First-principles data

## zinc blende gallium(III) phosphide (F-43m), As_{Ga} center, ground-state configuration in each charge state
DFT-HSE06 results
remark: not checked against measurements
isotropic principal value of the elastic dipole (positive if it expands the crystal) (charge 0): 4.9 eV

## N-doped antipolar Pbca HfO2 (3.12% of anion sites) with charge-compensating vacancies on 1.56% of the O sites, in-plane lattice fixed to that of the (001)-oriented polar phase under -2% biaxial strain, own lowest-energy orientation, Hf32O61N2 supercell
HSE06 on r2SCAN+rVV10 geometries results
remark: not checked against measurements
energy relative to the polar Pca21 film: -53.7 meV per formula unit

## pristine Ir(111), band of the symmetric Ir-Si stretch of SiH bonded to three Ir (one mode per cell) at the reacting site after the step SiH3* → SiH2* + H* (earlier: SiH4 dissociates at its bond to H), 1.0 nm² surface cell
DFT-PBEsol results
remark: one H had left the Si atom beforehand, which the equation doesn't show; the product may have lower forms
mean length of the stretching bonds: 2.320 Å

## t-ZrO2:Eu (P42/nmc) with 6.25% Eu on the cation sublattice and 1.56% charge-compensating V_O on the O sublattice, relaxed lattice parameters and positions (zero stress), one Zr30Eu2O63 SQS, no configurational averaging
r2SCAN+rVV10 results
effective coordination number of Eu: 7.8
mean bond length of Eu: 2.352 Å
effective coordination number of Zr: 6.7
mean bond length of Zr: 2.158 Å
effective coordination number of O: 3.4
mean bond length of O: 2.168 Å

## hydroxylated m-ZrO2(001) with 7.5 bridging OH per nm², etch step HCl(g) → Cl (on 1 Zr) + H (on 1 O) (HCl splitting its H-Cl bond, starting over Zr and O), cell area 1.07 nm²
rev-vdW-DF2//r2SCAN+rVV10 results
remark: not checked against measurements
reaction energy (from the separated reactants to the product): -1.32 eV

## α-cristobalite SiO2(101) surface with 4.9 single silanol groups per nm², band of the O-H stretch of OH bonded to Hf and Si (one mode per cell) at the reacting site before the step Hf-O-H* + SiH(NMe2)3 → Hf-O-SiH(NMe2)2* + HNMe2 (earlier: HfCl4 binds at O-H and loses Cl as HCl, then H2O replaces the grafted group's Cl with OH, releasing HCl (three times)), 1.6 nm² surface cell
r2SCAN+rVV10 results
remark: such values missed their lab check in r2SCAN+rVV10
harmonic wavenumber: 3693 cm-1
anharmonic wavenumber (Morse estimate): 3501 cm-1
harmonic wavenumber with D in place of H: 2688 cm-1

## periclase (magnesia), Tc_{Mg} center, M_tot = 2 μ_B at q = +1, M_tot = 1 μ_B at q = 0
DFT-r2SCAN results
remark: this method missed its lab check
transition level above valence band (+1/0): 3.42 eV
transition level below conduction band (+1/0): 2.27 eV

## bare Al(111), ordered monolayer of the thiol C11H24S (R-SH → RS* + ½ H2, R = undecyl), 3.63 molecules per nm², 1 per cell
optB88-vdW on rev-vdW-DF2 geometries results
remark: not checked against measurements; a thicker slab binds a little more weakly
reaction energy per molecule (from the uncoated surface and the gas, negative if favourable): -2.49 eV

## reaction HfCpCl* → Hf(Cp)* + Cl* on Hf/N-terminated HfN(100)
r2SCAN+rVV10//rev-vdW-DF2 results
remark: the same calculation in rev-vdW-DF2 missed its lab check
activation barrier from the adsorbed reactant: 1.15 eV

## chlorinated (-111)-oriented slab of monoclinic HfO2 with 9.2 × 10¹⁴ chlorine atoms per cm², reaction Hf* + 4 Cl* + 3 H2O(g) → Hf vacancy + HfCl(OH)3(g) + 3 HCl(g) at a top Hf atom (originally bonded to 4 O and 3 Cl), 1.31 nm² supercell
r2SCAN+rVV10 results
remark: this method missed its lab check on which materials etch; includes the strain of a crowded layer; may include a rearrangement of the surface
overall reaction energy per atom removed: 2.48 eV

## orthorhombic Hf0.5Zr0.5O2(100) film on an amorphous SiO2 substrate, Zr atom (bonded to 6 O at 2.13 to 2.74 Å; 1.7 Å from the defect's centre; 3.8 Å into the orthorhombic Hf0.5Zr0.5O2 from the interface) at an O vacancy (charge -2; 3.0 Å into the orthorhombic Hf0.5Zr0.5O2 from the interface) in a stack
HSE06 ΔSCF results
remark: atoms' shifts narrowly missed their lab check; one small model of the interface; the alloy is an ordered stand-in
core-level Zr 3d binding-energy shift (relative to the mean line inside the orthorhombic Hf0.5Zr0.5O2 without the defect): -2.51 eV

## TiO2(110) (rutile, clean surface), C atom (in C6H18HfN3; bonded to 3 H and N; one of 6 alike) of reacted Hf(NMe2)4 (split into C6H18HfN3 (on O and Ti) and C2H6N (on Ti)), areal coverage of 0.87 per square nanometer
PBEsol ΔSCF on r2SCAN+rVV10 geometries results
remark: its lab check passed, but had no case like this; other products may be lower
core-level C 1s binding energy (from the vacuum level of the adsorbate-free surface, calibrated to one measured line): 290.95 eV

## α-AlF3, (11-20) surface, reaction Al(C2H5)2* + F* + C2H6(g) → Al(C2H5)3* + HF(g) at a top Al atom (originally bonded to 5 F), 1.39 nm² supercell
rev-vdW-DF2//r2SCAN+rVV10 results
remark: not checked against measurements; a state may be metastable
reaction energy of the ligand's uptake: 2.58 eV

## HfZrO4 (Pc), Sr on Hf's site, net spin 0 μB at charge 0 and 1 μB at charge -1
DFT-HSE06 results
remark: a lower electronic state was found; one charge is never the lowest (negative U); the host also self-traps holes; such barriers missed their lab check, and real ones can be far lower
classical capture barrier from the configuration-coordinate curves (hole capture at charge -1): 0.27 eV

## RhH(CO)4 on Rh(111) with 10.2 preadsorbed O atoms per nm², supercell area of 1.57 nm²
rev-vdW-DF2 results
remark: this method missed its lab check on clean surfaces; it may split as it lands
adsorption energy (negative if bound): -1.59 eV

## Al(iPr-amd) adsorbed on Al/Cu-terminated η2-CuAl(001) (axes b < c < a), iPr-amd: N,N'-diisopropylacetamidinate
rev-vdW-DF2 results
net Bader charge on the adsorbate: -0.12 e
work function change on adsorption (one adsorbate per 1.48 nm²): -0.97 eV
highest harmonic wavenumber of the adsorbate: 3056 cm-1